With harmonic transition-state theory on RPBE//rev-vdW-DF2, we obtain for MoI4* + Si* → MoI3* + SiI* at the Si-terminated (112) facet of tetragonal MoSi2 with 16.9 Si per nm² already preadsorbed (1.24 nm² of surface per periodic cell) (remark: the surface itself rearranges; the layer rearranges into a lower form than its reference; the layer has a lower arrangement that the search missed; the barrier may be too high, as the path starts above the reactants' lowest state; may be too fast, as any rise to the separated fragments isn't counted) a log10 of the forward rate constant in s⁻¹ (200 °C, per site at unit coverages) of 1.7, a log10 of the forward rate constant in s⁻¹ (300 °C, per site at unit coverages) of 3.7 and a log10 of the forward rate constant in s⁻¹ (400 °C, per site at unit coverages) of 5.0.
Calculations on the reaction Al(C2H5)(dmap)* → Al(C2H5)* + dmap* on Al/Cu-terminated η2-CuAl(001) (axes b < c < a) (dmap: 1-dimethylamino-2-propoxide) with harmonic transition-state theory on RPBE//rev-vdW-DF2 (remark: DFT didn't follow the whole path) yield a log10 of the forward rate constant in s⁻¹ (200 °C) of 3.4, a log10 of the forward rate constant in s⁻¹ (300 °C) of 5.1, a log10 of the forward rate constant in s⁻¹ (400 °C) of 6.2 and a log10 of the backward rate constant in s⁻¹ (300 °C, per site at unit coverages) of 6.5.
Calculations on Mo(CH2CHCHCH2)3(ads) → Mo(CH2CHCHCH2)2(CH2CHCHCH)(ads) + H(ads) on the Mo(110) surface with harmonic transition-state theory on optB88-vdW//rev-vdW-DF2 (remark: the same calculation in rev-vdW-DF2 missed its lab check on barriers) yield a log10 of the forward rate constant in s⁻¹ (200 °C) of 11.8, a log10 of the forward rate constant in s⁻¹ (300 °C) of 12.1, a log10 of the forward rate constant in s⁻¹ (400 °C) of 12.2 and a log10 of the backward rate constant in s⁻¹ (300 °C, per site at unit coverages) of 1.9.
Calculations on the reaction WH2(cyclo[CCHCHCHCH])(Cp)* → WH2(Cp)* + cyclo[CCHCHCHCH]* on W(110) with harmonic transition-state theory on optB88-vdW//rev-vdW-DF2 (remark: the same calculation in rev-vdW-DF2 missed its lab check on barriers; an adsorbate's ring lies on the surface, and has nearly left its metal) yield a log10 of the forward rate constant in s⁻¹ (200 °C) of 1.9, a log10 of the forward rate constant in s⁻¹ (300 °C) of 4.0 and a log10 of the forward rate constant in s⁻¹ (400 °C) of 5.4.
With harmonic transition-state theory on r2SCAN+rVV10//rev-vdW-DF2, we obtain for CCCHCHO(ads) → CCCHCO(ads) + H(ads) on the Rh(100) surface (remark: the same calculation in rev-vdW-DF2 missed its lab check on barriers) a log10 of the forward rate constant in s⁻¹ (200 °C) of 8.2, a log10 of the forward rate constant in s⁻¹ (300 °C) of 9.1, a log10 of the forward rate constant in s⁻¹ (400 °C) of 9.8 and a log10 of the backward rate constant in s⁻¹ (300 °C, per site at unit coverages) of 6.7.
With harmonic transition-state theory on rev-vdW-DF2, we obtain for the reaction IrCl(CO)3* → Ir(CO)3* + Cl* on Ir(111) precovered with 15.5 Zn per nm² (1.03 nm² cell) (remark: this method missed its lab check on clean surfaces' barriers; it may split as it lands; DFT didn't follow the whole path; may be too fast, as any rise to the separated fragments isn't counted) a log10 of the forward rate constant in s⁻¹ (200 °C) of 10.7, a log10 of the forward rate constant in s⁻¹ (300 °C) of 11.0 and a log10 of the forward rate constant in s⁻¹ (400 °C) of 11.3.
With harmonic transition-state theory on RPBE//rev-vdW-DF2, we obtain for the dissociation of adsorbed RuCl(CO)2 into adsorbed Ru(CO)2 and Cl on the Al/Ru-terminated RuAl(110) surface a log10 of the forward rate constant in s⁻¹ (200 °C) of 7.3, a log10 of the forward rate constant in s⁻¹ (300 °C) of 8.1, a log10 of the forward rate constant in s⁻¹ (400 °C) of 8.8 and a log10 of the backward rate constant in s⁻¹ (300 °C, per site at unit coverages) of 9.3.
Calculations on Ni(CH3N(CH2)CH2CH2N(CH3)CH3)Cl2* dissociation to NiCl2* and CH3N(CH2)CH2CH2N(CH3)CH3* on Al-terminated Ni2Al3(10-11) with harmonic transition-state theory on RPBE//rev-vdW-DF2 yield a log10 of the forward rate constant in s⁻¹ (200 °C) of 9.0, a log10 of the forward rate constant in s⁻¹ (300 °C) of 9.7, a log10 of the forward rate constant in s⁻¹ (400 °C) of 10.2 and a log10 of the backward rate constant in s⁻¹ (300 °C, per site at unit coverages) of 3.7.
With harmonic transition-state theory on RPBE//rev-vdW-DF2, we obtain for the reaction Al(CH3CH(CH2)CH3)3* → Al(CH3CH(CH2)CH3)2* + CH3CH(CH2)CH3* on Al/Sc-terminated Al3Sc(111) precovered with 15.3 Al per nm² (2.03 nm² of surface per periodic cell) (remark: the surface itself rearranges; an adsorbed state may be short-lived; the layer rearranges into a higher form than its reference, and a lower one may exist; no saddle, as the path falls straight to the products; may be too fast, as any rise to the separated fragments isn't counted; the reactant is unbound in this method, so this means little) a log10 of the forward rate constant in s⁻¹ (200 °C) of 12.0, a log10 of the forward rate constant in s⁻¹ (300 °C) of 12.0 and a log10 of the forward rate constant in s⁻¹ (400 °C) of 12.0.
Calculations on the reaction TiCpCl* → TiCl* + (Cp)* on Si/Ti-terminated C54-TiSi2(131) (axes a < b < c) with harmonic transition-state theory on rev-vdW-DF2 (remark: this method missed its lab check on barriers; the saddle has no imaginary mode on a rigid slab; the surface itself rearranges; DFT didn't follow the whole path) yield a log10 of the forward rate constant in s⁻¹ (200 °C) of -2.2, a log10 of the forward rate constant in s⁻¹ (300 °C) of 0.4, a log10 of the forward rate constant in s⁻¹ (400 °C) of 2.2 and a log10 of the backward rate constant in s⁻¹ (300 °C, per site at unit coverages) of 7.5.
With harmonic transition-state theory on optB88-vdW//rev-vdW-DF2, we obtain for the reaction Al(dmap)Cl2* → Al(dmap)Cl* + Cl* on Al-terminated NiAl(100) (dmap: 1-dimethylamino-2-propoxide) (remark: the same calculation in rev-vdW-DF2 missed its lab check on barriers) a log10 of the forward rate constant in s⁻¹ (200 °C) of 12.0, a log10 of the forward rate constant in s⁻¹ (300 °C) of 12.1, a log10 of the forward rate constant in s⁻¹ (400 °C) of 12.1, a log10 of the backward rate constant in s⁻¹ (300 °C, per site at unit coverages) of 10.2 and a log10 of the reaction probability per collision from the gas (300 °C) of 0.0.
Calculations on the reaction Ru(C6H6)(chd)* → Ru(C6H6)* + chd* on Ru(10-15) precovered with 5.9 NH per nm² (1.69 nm² cell, chd: 1,3-cyclohexadiene) with harmonic transition-state theory on RPBE//rev-vdW-DF2 (remark: the layer rearranges into a higher form than its reference, and a lower one may exist; the barrier may be far too high, as the path may not begin at the reactant's lowest pose; the search may have missed a lower arrangement of the layer; DFT didn't follow the whole path; may be too fast, as any rise to the separated fragments isn't counted; the reactant is unbound in this method, so this means little) yield a log10 of the forward rate constant in s⁻¹ (200 °C) of -1.3, a log10 of the forward rate constant in s⁻¹ (300 °C) of 1.2 and a log10 of the forward rate constant in s⁻¹ (400 °C) of 2.9.
With harmonic transition-state theory on rev-vdW-DF2, we obtain for Al(CH3)2Cl(ads) → Al(CH3)Cl(ads) + CH3(ads) on θ-CuAl2(001) (Al-terminated, I precoverage 6.8 nm⁻²) (1.46 nm² of surface per periodic cell) (remark: this method missed its lab check on clean surfaces' barriers; the saddle has no imaginary mode on a rigid slab; the surface itself rearranges; the layer rearranges into a higher form than its reference, and a lower one may exist; may be too fast, as any rise to the separated fragments isn't counted) a log10 of the forward rate constant in s⁻¹ (200 °C) of -3.8, a log10 of the forward rate constant in s⁻¹ (300 °C) of -1.3, a log10 of the forward rate constant in s⁻¹ (400 °C) of 0.5 and a log10 of the reaction probability per collision from the gas (300 °C, if the layer doesn't block it) of -13.5.
Calculations on the reaction Al(CH3CH(CH2)CH3)* + H* → Al* + CH3CH(CH3)CH3* on Al-terminated D023-ZrAl3(110) with harmonic transition-state theory on RPBE//rev-vdW-DF2 yield a log10 of the forward rate constant in s⁻¹ (200 °C, per site at unit coverages) of -5.8, a log10 of the forward rate constant in s⁻¹ (300 °C, per site at unit coverages) of -2.5, a log10 of the forward rate constant in s⁻¹ (400 °C, per site at unit coverages) of -0.1 and a log10 of the backward rate constant in s⁻¹ (300 °C, per site at unit coverages) of -5.0.
With harmonic transition-state theory on r2SCAN+rVV10//rev-vdW-DF2, we obtain for the reaction Ni(CH2CHCH2)(Cp)* → Ni(cyclo[CCHCHCHCH])(CH2CHCH2)* + H* on Ni-terminated δ-Ni2Si(100) (axes b < a < c) precovered with 2.9 N(CH3)2 per nm² (1.05 nm² of surface per periodic cell) (remark: the same calculation in rev-vdW-DF2 missed its lab check on clean surfaces' barriers; the layer rearranges into a higher form than its reference, and a lower one may exist; an adsorbate's ring lies on the surface, and has nearly left its metal; may be too fast, as any rise to the separated fragments isn't counted) a log10 of the forward rate constant in s⁻¹ (200 °C) of 6.5, a log10 of the forward rate constant in s⁻¹ (300 °C) of 7.9 and a log10 of the forward rate constant in s⁻¹ (400 °C) of 8.9.
Calculations on the reaction Ti(CH3)Cl2* → Ti(CH3)Cl* + Cl* on Si/Ti-terminated Ti5Si3(0001) with harmonic transition-state theory on RPBE//rev-vdW-DF2 (remark: the program warned about an electronic state) yield a log10 of the forward rate constant in s⁻¹ (200 °C) of 7.8, a log10 of the forward rate constant in s⁻¹ (300 °C) of 8.6, a log10 of the forward rate constant in s⁻¹ (400 °C) of 9.2 and a log10 of the backward rate constant in s⁻¹ (300 °C, per site at unit coverages) of 5.4.
Calculations on N2* → 2 N* on Pt(111) with harmonic transition-state theory on rev-vdW-DF2 (remark: this method missed its lab check on barriers) yield a log10 of the forward rate constant in s⁻¹ (200 °C) of -20.6, a log10 of the forward rate constant in s⁻¹ (300 °C) of -15.0, a log10 of the forward rate constant in s⁻¹ (400 °C) of -11.1, a log10 of the backward rate constant in s⁻¹ (300 °C, per site at unit coverages) of -8.1 and a log10 of the reaction probability per collision from the gas (300 °C) of -27.9.
Calculations on SiH4(ads) → SiH3(ads) + H(ads) on Si-terminated PtSi(011), axes b < a < c, at an F precoverage of 5.7 nm⁻² (1.58 nm² of surface per periodic cell) with harmonic transition-state theory on RPBE//rev-vdW-DF2 (remark: the surface itself rearranges; the layer rearranges into a lower form than its reference; it may split as it lands; the layer has a lower arrangement that the search missed; counts from the reactant's rearranged layer; the reactant is unbound in this method, so this means little) yield a log10 of the forward rate constant in s⁻¹ (200 °C) of 3.2, a log10 of the forward rate constant in s⁻¹ (300 °C) of 4.6 and a log10 of the forward rate constant in s⁻¹ (400 °C) of 5.6.
Calculations on Si2Cl6* scission to SiCl2SiCl3* + Cl* on Si-terminated CoSi2 (111) precovered by 2.7 C5H4Et (EtCp) nm⁻² (1.49 nm² of surface per periodic cell) with harmonic transition-state theory on r2SCAN+rVV10//rev-vdW-DF2 (remark: the same calculation in rev-vdW-DF2 missed its lab check on clean surfaces' barriers; the barrier may be too high, as the path starts above the reactants' lowest state; the layer rearranges into a higher form than its reference, and a lower one may exist; the barrier may be too low, as DFT didn't follow the whole path; may be too fast, as any rise to the separated fragments isn't counted) yield a log10 of the forward rate constant in s⁻¹ (200 °C) of -8.8, a log10 of the forward rate constant in s⁻¹ (300 °C) of -4.9, a log10 of the forward rate constant in s⁻¹ (400 °C) of -2.2 and a log10 of the reaction probability per collision from the gas (300 °C, if the layer doesn't block it) of -18.3.
With harmonic transition-state theory on RPBE//rev-vdW-DF2, we obtain for the dissociation of adsorbed Si2H6 into adsorbed SiH3SiH2 and H on the Cl-covered, Si-terminated NiSi2(111) surface (9.5 Cl nm⁻²) (1.15 nm² of surface per periodic cell) (remark: the surface itself rearranges; the layer rearranges into a higher form than its reference, and a lower one may exist; the reactant is unbound in this method, so this means little) a log10 of the forward rate constant in s⁻¹ (200 °C) of -15.5, a log10 of the forward rate constant in s⁻¹ (300 °C) of -10.8 and a log10 of the forward rate constant in s⁻¹ (400 °C) of -7.5.
With harmonic transition-state theory on RPBE//rev-vdW-DF2, we obtain for Cl transfer to the surface (SiHCl3* → SiHCl2* + Cl*) on the Si-terminated (112) slab of tetragonal WSi2 with a preadsorbed Br layer of 6.4 atoms nm⁻² (1.24 nm² of surface per periodic cell) (remark: the surface itself rearranges; the layer has a lower arrangement that the search missed; the barrier may be too high, as the path starts above the reactants' lowest state; the layer rearranges into a higher form than its reference, and a lower one may exist; the reactant is unbound in this method, so this means little) a log10 of the forward rate constant in s⁻¹ (200 °C) of -23.0, a log10 of the forward rate constant in s⁻¹ (300 °C) of -16.9 and a log10 of the forward rate constant in s⁻¹ (400 °C) of -12.7.
Calculations on the reaction HfHCpCl* → HfH(Cp)* + Cl* on Hf/N-terminated HfN(100) with harmonic transition-state theory on r2SCAN+rVV10//rev-vdW-DF2 (remark: the same calculation in rev-vdW-DF2 missed its lab check on barriers) yield a log10 of the forward rate constant in s⁻¹ (200 °C) of 3.4, a log10 of the forward rate constant in s⁻¹ (300 °C) of 5.0, a log10 of the forward rate constant in s⁻¹ (400 °C) of 6.1 and a log10 of the backward rate constant in s⁻¹ (300 °C, per site at unit coverages) of 8.1.
With harmonic transition-state theory on RPBE//rev-vdW-DF2, we obtain for the reaction Rh(CH2CHCH2)(CO)2* + H* → Rh(CO)2* + CH3CHCH2* on Si-terminated MnP-type RhSi(011) (axes b < a < c) precovered with 12.6 H per nm² (1.58 nm² cell) (remark: the layer rearranges into a higher form than its reference, and a lower one may exist; the barrier may be too low, as DFT didn't follow the whole path; DFT didn't follow the whole path; may be too fast, as any rise to the separated fragments isn't counted) a log10 of the forward rate constant in s⁻¹ (200 °C, per site at unit coverages) of 3.1, a log10 of the forward rate constant in s⁻¹ (300 °C, per site at unit coverages) of 4.9 and a log10 of the forward rate constant in s⁻¹ (400 °C, per site at unit coverages) of 6.2.